[optB88-vdW] monoclinic Zr4Se3S5 (space group Cm, No. 8) (remark: doubtful: it includes the strain energy of another functional's geometry): ΔE_mix vs. P63mc ZrS2 and P63mc ZrSe2 = 2.672 meV atom⁻¹